1. MgS$_2$O$_6$·6H$_2$O (P$\bar{1}$): r²SCAN+rVV10 mean Bader basin volume (Mg) 4.5 Å³, mean Bader basin volume (H) 1.9 Å³, mean Bader basin volume (S) 5.6 Å³, mean Bader basin volume (O) 18.6 Å³
2. ordered Rb$_{0.25}$Na$_{0.5}$Li$_{0.25}$F (Cmcm): r2SCAN mean Bader basin volume (Rb) 23.3 Å³, mean Bader basin volume (Na) 8.1 Å³, mean Bader basin volume (Li) 2.9 Å³, mean Bader basin volume (F) 16.9 Å³
3. Co1 P3 W2 (C2/m): r2SCAN mean Bader basin volume (W) 13.6 Å³, mean Bader basin volume (Co) 9.9 Å³, mean Bader basin volume (P) 15.4 Å³
4. Yb2Te4O11 (C2/c): r2SCAN mean Bader basin volume (Yb) 11.8 Å³, mean Bader basin volume (Te) 17.3 Å³, mean Bader basin volume (O) 13.6 Å³
5. Ga3 Pd1 Zr3 (C2/m): r2SCAN mean Bader basin volume (Zr) 16.2 Å³, mean Bader basin volume (Pd) 20.6 Å³, mean Bader basin volume (Ga) 20.2 Å³
6. Nd2 Pm1 Rb3 S6 (C2/m): r²SCAN+rVV10 mean Bader basin volume (Rb) 27.8 Å³, mean Bader basin volume (Nd) 19.3 Å³, mean Bader basin volume (Pm) 18.7 Å³, mean Bader basin volume (S) 34.3 Å³
7. Fe1 Mn4 Zr5 (P4/mmm): r2SCAN mean Bader basin volume (Zr) 17.0 Å³, mean Bader basin volume (Mn) 20.5 Å³, mean Bader basin volume (Fe) 18.6 Å³
8. Cu2GeF6 (P42/mnm): r2SCAN mean Bader basin volume (Cu) 12.3 Å³, mean Bader basin volume (Ge) 5.6 Å³, mean Bader basin volume (F) 13.6 Å³
9. Al2 Ba3 Se6 (C2/c): r²SCAN+rVV10 mean Bader basin volume (Ba) 28.2 Å³, mean Bader basin volume (Al) 5.9 Å³, mean Bader basin volume (Se) 39.0 Å³
10. Cd(BF4)F (C2/c): r2SCAN mean Bader basin volume (Cd) 15.1 Å³, mean Bader basin volume (B) 1.0 Å³, mean Bader basin volume (F) 16.3 Å³
11. Ag1 Br6 K1 Np1 (P$\bar{3}$1c): r²SCAN+U mean Bader basin volume (K) 23.0 Å³, mean Bader basin volume (Ag) 20.5 Å³, mean Bader basin volume (Np) 19.6 Å³, mean Bader basin volume (Br) 41.6 Å³
12. Cu4 Sn4 Tb3 (Immm): r2SCAN mean Bader basin volume (Tb) 18.1 Å³, mean Bader basin volume (Cu) 16.3 Å³, mean Bader basin volume (Sn) 26.7 Å³